DFT results

Crystal, Symmetry, System, Theory, Remark, Result, measured
orthorhombic W₃NbSe₈, Pmm2, "As incorporated on the Se sublattice (As_Se) (site 2 of 4), 1 out of 16", PET-MAD-S 1.6 (machine-learned potential), doubtful: it includes the strain energy of another functional's geometry, substitution energy 1.18 eV, -
tetragonal Pt₂Co₃Fe₅, P4/mmm, -, r²SCAN, -, transverse speed of sound in a polycrystal 2.984 km/s; elastic Debye temperature 427.7 K, -
rock-salt zirconium nitride, Fm3̄m, -, r2SCAN+SOC, -, energy of formation -1.94 eV/atom, "formation enthalpy = -87 kcal/mol, or -1.89 eV/atom (298 K)"
monoclinic Ni₄PtCoFe₆, Cm, "neutral Pt antisite on the Ni site (Pt_Ni) (site 3 of 4), 36-atom supercell", GGA-PBEsol, -, density of states within about 0.4 eV of the Fermi level 0.991 states/eV per atom; spin polarisation near the Fermi level -16.43 %; net spin moment of the cell 58.5 μB; largest spin moment on one atom 2.643 μB, -
triclinic HgCu₂Br₃I, P1, "neutral Br antisite on the I site (Br_I), relative to the pure elements, supercell of 35 atoms", r2SCAN+SOC, doubtful: it includes the strain energy of another functional's geometry, defect formation energy -0.18 eV, -
titanite-type CaGe2O5, C2/c, "B substituting for Ge (4-fold site), 1 in 8", r2SCAN+D3(BJ), -, net spin moment of the cell 1 μB; largest spin moment on one atom 0.382 μB, -
monoclinic Ga₄Cr₃, C2/m, "Sb incorporated on the Cr sublattice (Sb_Cr) (next to 5 Cr and 7 Ga), 1 out of 18", r2SCAN+rVV10, "doubtful: the cells may be in different spin or electronic states, so their differences needn't come from the stated change", density of states within about 0.4 eV of the Fermi level 0.527 states/eV per atom, -
Ta2Nb2CN3, P-3m1, "(11-20) surface, 7.7 Å film", GGA-PBEsol, -, density of states within about 0.2 eV of the Fermi level 0.531 states/eV per atom, -
rhombohedral ZnCu₂Mg₄(0001) surface, R3̄m, slab thickness = 21.1 Å, HSEsol, -, calculated band gap 0.00 eV, -
tetragonal CuAg₂Au₅(100) surface, I4/mmm, slab thickness = 10.0 Å, r²SCAN, -, surface energy 1.10 J/m2, -
rhombohedral NbTi₃C₂N₂(112̄0) surface, R3m, slab thickness = 7.6 Å, vdW-DF3-opt1, doubtful: it includes the strain energy of another functional's geometry, surface energy 3.35 J/m2, -
rhombohedral SnInSb, R3m, -, r²SCAN, -, density of states within about 0.2 eV of the Fermi level 0.408 states/eV per atom, -
AcFBrI, -, "neutral I-on-Br antisite in a sheet, 36-atom cell", HSE, -, calculated widest gap near the Fermi level 4.680 eV; calculated gap between filled and empty levels 4.680 eV, -
tetragonal Cu₄LuYO₈, I4̄, -, GGA-PBEsol, -, net moment 0.12 μB/atom, -
monoclinic InHf₂Te₄, P2/m, "neutral In antisite on the Hf site (In_Hf) (site 2 of 2), relative to the pure elements, supercell of 28 atoms", BLYP, doubtful: it includes the strain energy of another functional's geometry, defect formation energy 1.61 eV, -
B1 lead sulfide, -, "Sn incorporated on the Pb sublattice (Sn_Pb), 12.5% Sn-doped", HSE, -, lattice constant a 5.950 Å; mean distance from the doped site to its 6 nearest neighbours 2.945 Å, -
orthorhombic Al₂In₂PAs₃, Amm2, "neutral As vacancy (V_As) (site 1 of 2), 32-atom supercell", r²SCAN, -, mean outward shift of the defect site's first shell of neighbours -0.126 Å; largest shift of a host atom 0.535 Å, -
In2Te, -, "(110) film, about 12 Å thick, with Tl for the outermost In", DFT-LDA, -, calculated band gap 0.00 eV, -
cubic Ga₆NiLa₂(111) surface, Fm3̄m, slab thickness = 20.4 Å, r2SCAN+rVV10, -, density of states within about 0.2 eV of the Fermi level 0.377 states/eV per atom, -
monoclinic Pb₇S₅Se₂, C2/m, "In incorporated on the Pb sublattice (In_Pb) (site 1 of 4), 1 out of 21", HSE, -, calculated widest gap near the Fermi level 0.868 eV; calculated gap between filled and empty levels 0.000 eV, -
orthorhombic Ga₆Cu₂AsP₃Te₄, Fmm2, -, GGA-PBEsol, -, energy of mixing from CuGa3As2Te2 and CuGa3P2Te2 in the P-4m2 structure 0.902 meV/atom, -
CsCl-type RuV(110) surface, -, slab thickness = 6.3 Å, HSE12s, -, density of states within about 0.2 eV of the Fermi level 0.561 states/eV per atom, -
CsCl-type CoSi, Pm-3m, "Al substituting for Co, 1 in 16", r²SCAN, -, density of states within about 0.4 eV of the Fermi level 0.530 states/eV per atom; spin polarisation near the Fermi level -54.69 %; net spin moment of the cell 10.98 μB; largest spin moment on one atom 0.975 μB, -
IrB, Pnma, "(001) surface, 8.1 Å film", GGA-PBEsol, -, mean distance to the nearest neighbour 2.085 Å; distance between the film's outermost nuclei 5.977 Å; shortest distance between two atoms 2.080 Å, -
tetragonal MoTi₂Ge₂(101) surface, P4/mbm, slab thickness = 12.3 Å, r²SCAN, -, mean distance to the nearest neighbour 2.530 Å; distance between the film's outermost nuclei 11.93 Å; shortest distance between two atoms 2.462 Å, -
TiMnFeAl, F-43m, "(110) surface, 4.1 Å film", GAM, doubtful, net moment 0.89 μB/atom, -
rhombohedral Al₈C₃N₄, R3̄m, -, HLE17, -, density of states within about 0.4 eV of the Fermi level 0.079 states/eV per atom, -
hexagonal WNb₂CN₂(112̄0) surface, P6̄m2, slab thickness = 4.4 Å, PET-MAD-S 1.6 (machine-learned potential), -, surface energy 2.99 J/m2, -
monoclinic Sn₂Si₃, Cm, -, vdW-DF3-opt2, -, density of states within about 0.4 eV of the Fermi level 0.091 states/eV per atom, -
pyrite platinum pernitride(001) surface, -, slab thickness = 12.0 Å, r²SCAN, -, work function 4.94 eV, -
ZrNi2Ge3, I4/mmm, -, PET-OMat-S (machine-learned potential), -, volume 15.7 Å³/atom, -
Mn3Se4Te2, P3m1, "neutral Se vacancy (site 1 of 4), 36-atom cell", rVV10, -, density of states within about 0.4 eV of the Fermi level 0.568 states/eV per atom; spin polarisation near the Fermi level 2.53 %; net spin moment of the cell 37.62 μB; largest spin moment on one atom 3.559 μB, -